Calculated properties

* BaGa$_{2}$B$_{2}$S$_{7}$ (space group R32, #155): DFT (r2SCAN) calculated energy gap 2.2 eV
* ordered Zn$_{0.4}$Cd$_{0.2}$Hg$_{0.4}$Se$_{0.4}$Te$_{0.6}$ (space group P1, #1), P1-ordered, unlike-pair fraction 54%: PET-OMAD-S (machine-learned potential) volume per atom 29 Å^3/atom
* WAlO4 (space group C2/m): DFT (r2SCAN) (remark: doubtful) effective mass of electrons 3.58 m_e
* La2Pt3Pd4 (space group Fmmm): MACE-MPA-0 (machine-learned potential) (remark: without LO-TO splitting) highest-frequency Γ mode without LO–TO splitting 203 cm^-1
* Mn3WO6 (space group R-3), -1% uniaxial strain along [11-20]: LDA+U+SOC (remark: not the ground state) total magnetic moment per atom 1.5 Bohr magnetons per atom
* Mg$_{3}$Hg$_{4}$Se$_{2}$Te$_{5}$ (space group R3m, #160), uniaxial [0001] strain of -0.8%: hybrid DFT (HSE06) calculated energy gap 0.6 eV
* VOF2 (space group Imm2), spins up-down-up-down: DFT (LDA) total magnetic moment per atom 0.0 Bohr magnetons per atom
* SrRh$_{2}$SiGe (space group P4/nmm, #129): SCAN (remark: doubtful: it includes the strain energy of another functional's geometry) formation energy per atom -0.9 eV/atom
* NiTi intermetallic (space group P$\bar{3}$, #147), under biaxial strain of -2% in the (0001) plane: DFT (r2SCAN) calculated energy gap 0.0 eV [observed: unstrained NiTi (austenite, Pm-3m): band gap 0 eV (metallic, no gap)]
* Al$_{3}$BN$_{3}$Sb (space group Amm2, #38): OFR2 formation energy per atom -0.6 eV/atom
* famatinite-type Cu$_{3}$AsSe$_{4}$, under biaxial strain of +0.5% in the (110) plane: DFT (r2SCAN) electronic DOS in a window of about ±0.2 eV centered on the Fermi energy 0.264 states/eV per atom, strain energy E$_{s}$ 0.331 meV atom⁻¹, mean in-plane stress σ$_{∥}$ (positive = tensile) 0.566 GPa
* lanthanum aluminum silicide LaAl$_{2}$Si$_{2}$ (space group P$\bar{3}$m1, #164): DFT-PBEsol bulk modulus K 78 GPa
* manganese rhodium germanide MnRh$_{2}$Ge$_{4}$ (space group P4/mmm, #123): SevenNet-l3i5 (machine-learned potential) bulk modulus K 91 GPa
* FeCo$_{7}$ intermetallic (space group Fm$\bar{3}$m, #225), under biaxial strain of -1% in the (001) plane: CHGNet 0.3.0 (machine-learned potential) strain energy E$_{s}$ 0.626 meV atom⁻¹, mean in-plane stress σ$_{∥}$ (positive = tensile) -0.864 GPa
* magnesium nickel silicide Mg$_{2}$Ni$_{2}$Si$_{3}$ (space group C2/m, #12): DFT (r2SCAN) lattice constant a 9.181 Å, lattice parameter b 3.770 Å, c-axis lattice parameter 6.288 Å, mass density 4.280 g/cc, mean nearest-neighbor separation 2.375 Å, lattice parameter β (conventional cell) 116.8 degrees
* Nb$_{7}$Cu intermetallic (space group I4/mmm, #139): hybrid DFT (HSE06) calculated energy gap 0.0 eV